Computed values

Ga$_{4}$In$_{3}$P$_{5}$As$_{2}$ [Cm, #8], neutral Ga$_{\mathrm{As}}$ center (next to 4 Ga), supercell of 42 atoms; MS1 (remark: doubtful: the moment doesn't fit the electron count, so bands are partly filled on this k-mesh); calculated gap between the highest occupied and lowest unoccupied levels 0.000 eV
titanium orthosilicate [F-43m, #216], neutral Ti$_{\mathrm{Si}}$ center, supercell of 24 atoms; BEEF-vdW; calculated largest spacing between adjacent energy levels near the Fermi level 3.792 eV; calculated gap between the highest occupied and lowest unoccupied levels 3.792 eV
Zn$_{4}$PtRhLa$_{2}$ [Amm2, #38], neutral V$_{\mathrm{La}}$ center (13-fold site), supercell of 32 atoms; vdW-DF2; electronic DOS in a window of about ±0.4 eV centered on the Fermi energy 0.497 states/eV per atom
GaNi$_{8}$Pt$_{2}$ [C2/m, #12], (110) facet, 3.5 Å thick; HSE06; net spin moment 0.74 μ_B/atom
Y2Ir3Ga [R-3m], neutral Ga-on-Ir antisite, 24-atom cell, from the pure elements; LDA (remark: doubtful: it includes the strain energy of another functional's geometry); defect formation energy 0.28 eV
AlGaInN$_{3}$ [P6$_{3}$mc, #186], Pb$_{\mathrm{In}}$ center, 1-in-8 replacement; N12 (remark: doubtful: it includes the strain energy of another functional's geometry); energy of substitution 2.42 eV
VTaNa$_{2}$Se$_{4}$ [P-6m2, #187], (11-20) facet, 3.5 Å thick; PBEsol; max. atomic spin moment m$_{s}$ 1.869 Bohr magnetons
Zn$_{3}$Hg$_{4}$CdTe$_{8}$ [Cmm2, #35], neutral V$_{\mathrm{Zn}}$ center (site 1 of 2), relative to the pure elements, supercell of 32 atoms; PBEsol (remark: doubtful); defect formation energy 1.71 eV
BiMg$_{5}$ [R32, #155], (10-10) facet, 8.0 Å thick; HSE03; E$_{vac}$ − E$_{F}$ 3.42 eV
Ag$_{4}$Si [P-42$_{1}$c, #114], (110) facet, 7.7 Å thick; HSE06; calculated band-gap energy 0.00 eV
La4In2O [I4/mmm], (100) surface, 12.2 Å film; PBEsol; surface energy per unit area 0.90 J m-2
GaInSSe [R3m, #160], neutral V$_{\mathrm{In}}$ center (next to 1 Ga and 3 S), supercell of 32 atoms; rVV10 (remark: doubtful); net spin magnetisation per cell 0.273 Bohr magnetons; max. atomic spin moment m$_{s}$ 0.045 Bohr magnetons
SrHOCl [P6$_{3}$mc, #186]; HSE06; mean atomic volume 18.8 Å3/atom
BiIn$_{2}$Ni$_{2}$ [P3m1, #156], neutral Ni$_{\mathrm{Bi}}$ center, supercell of 30 atoms; PBEsol; electronic DOS in a window of about ±0.4 eV centered on the Fermi energy 0.504 states/eV per atom
CdHgZnSe3 [P1], In substituting for Hg (site 2 of 2), 1 in 4; PBEsol+D3(BJ); calculated gap between the highest occupied and lowest unoccupied levels 0.000 eV
Ga$_{2}$CoIr [P4/mmm, #123]; LDA (remark: doubtful: it includes the strain energy of another functional's geometry); formation energy from the elements -0.36 eV/atom
Ni$_{3}$Pt$_{4}$W$_{2}$ [C2/m, #12], (100) facet, 8.1 Å thick; PBEsol; surface energy per unit area 3.24 J m-2
Fe$_{4}$ZrHf [F-43m, #216], neutral V$_{\mathrm{Zr}}$ center, relative to the pure elements, supercell of 24 atoms; r2SCAN; defect formation energy 3.65 eV
CoScGe, (10-10) thin film, thickness ≈ 11 Å, indices referred to the ordered cell, Ti substituted for the outermost Sc; r2SCAN; electronic DOS in a window of about ±0.2 eV centered on the Fermi energy 0.632 states/eV per atom; spin polarization near the Fermi level -26.13 %; max. atomic spin moment m$_{s}$ 1.800 Bohr magnetons
RbI$_{2}$ [I4/mmm, #139]; PBEsol; C$_{11}$ 11.67 GPa; C$_{12}$ 4.97 GPa; C$_{13}$ -0.20 GPa; C$_{33}$ 30.57 GPa; C$_{44}$ -0.16 GPa
TiZrHf$_{2}$N$_{4}$ [R-3m, #166], (11-20) facet, 7.9 Å thick; HSE06; E$_{vac}$ − E$_{F}$ 3.14 eV
RuSrPF [P4/nmm, #129], (100) facet, 6.0 Å thick; HISS; E$_{vac}$ − E$_{F}$ 3.55 eV
V$_{2}$GeO$_{6}$ [C2/m, #12], (100) facet, 20.6 Å thick; PBEsol; net spin moment 0.22 μ_B/atom
CuCeOS [P4/nmm, #129]; optB86b-vdW; net spin moment 0.24 μ_B/atom
SbAs$_{3}$Te$_{6}$ [P2$_{1}$/m, #11], Pb$_{\mathrm{As}}$ center (site 1 of 3), 1-in-12 replacement; PET-OMat-S+D3(BJ) (machine-learned potential); energy of substitution -0.27 eV
Nb2Co [I4/mcm], (101) surface, 7.7 Å film; HSE06 (remark: doubtful: it includes the strain energy of another functional's geometry); surface energy per unit area 2.76 J m-2
GaPdBa [P6$_{3}$/mmc, #194]; optB88-vdW; electronic DOS in a window of about ±0.4 eV centered on the Fermi energy 0.801 states/eV per atom
Mn3Co [P63/mmc], (0001) surface, 7.8 Å film; r2SCAN; surface energy per unit area 3.05 J m-2
Rh$_{3}$Mn$_{2}$Si [Cmmm, #65]; r2SCAN (remark: doubtful: it includes the strain energy of another functional's geometry); formation energy from the elements -0.67 eV/atom
Ta4NbCN4 [P3m1], neutral Ta vacancy (site 2 of 4), 40-atom cell; OFR2; electronic DOS in a window of about ±0.4 eV centered on the Fermi energy 0.348 states/eV per atom
ScTlGeBr6 [P312]; r2SCAN (remark: doubtful); electron effective mass m* 3.06 mₑ
monoclinic 1T'-tungsten(IV) telluride, two-dimensional structure, N = 4 layers; r²SCAN+rVV10; electronic DOS in a window of about ±0.2 eV centered on the Fermi energy 0.158 states/eV per atom